* WTb3B7 (space group Cmcm): r²SCAN product of resistivity and electron mean free path along the least favourable axis 90.5 ×10⁻¹⁶ Ω m²
* RhCr3N (space group Pm-3m): r²SCAN density of states at the Fermi level 0.74 per eV per atom
* Mg3Rb2SiAs4 (space group C222): r2SCAN+rVV10 C44 10.5 GPa, C55 29.8 GPa, C66 12.2 GPa
* W3HfCs2O12 (space group C2): r²SCAN formation energy relative to the convex hull 0.0 meV per atom, atomisation energy per atom 6.30 eV atom⁻¹, D_calc 6.87 g/cc, energy of formation including the spin-orbit interaction -2.642 eV atom⁻¹
* Ti2MnZnO6 (space group R3): r2SCAN+U occupation n_3d per Zn atom 9.9, centroid of the occupied Zn 3d PDOS (E_VBM = 0) -5.45 eV, occupation n_3d per Mn atom 5.1, centroid of the occupied Mn 3d PDOS (E_VBM = 0) -2.30 eV, occupation n_3d per Ti atom 1.9, centroid of the occupied Ti 3d PDOS (E_VBM = 0) -4.16 eV
* Au2Cu8Ge (space group C2/m): r²SCAN ⟨q_Bader⟩(Cu) 0.15 e, ⟨q_Bader⟩(Au) -0.58 e, ⟨q_Bader⟩(Ge) -0.03 e
* Ga2Pt2ZrSr (space group P-3m1): r²SCAN imaginary part of the dielectric constant due to interband transitions at 0.5 eV 58, imaginary part of the dielectric constant due to interband transitions at 0.75 eV 27, imaginary part of the dielectric constant due to interband transitions at 1 eV 12, imaginary part of the dielectric constant due to interband transitions at 1.25 eV 10, imaginary part of the dielectric constant due to interband transitions at 1.5 eV 11, imaginary part of the dielectric constant due to interband transitions at 2 eV 8.8
* lanthanum borate (space group Ama2): r²SCAN ⟨q_Bader⟩(La) 2.25 e, ⟨q_Bader⟩(B) 2.40 e, ⟨q_Bader⟩(O) -1.55 e
* RhBa2F8 (space group C2/m): r²SCAN magnetic moment per atom 0.00 μB/atom
* FeMn3Hf2 (space group R-3m): r²SCAN (remark: metallic, and in good metals electrons carry most of the heat) K/μ 1.37, longitudinal sound velocity 4.46 km s⁻¹, shear-wave speed c_s 2.71 km s⁻¹, average sound velocity 2.99 km s⁻¹, Debye characteristic temperature 359 K, minimum lattice thermal conductivity 0.89 W m-1 K-1
* Cu2BaTe2 (space group Fddd): HSE06 theoretical minimum direct band gap 1.39 eV, theoretical band-gap energy (incl. SOC) 1.25 eV, theoretical direct gap E_g,dir with spin-orbit coupling included 1.25 eV
* Na3CeF8 (space group Pm-3m): r²SCAN average Bader volume per Na atom 8.0 Å³, average Bader volume per Ce atom 14.7 Å³, average Bader volume per F atom 15.1 Å³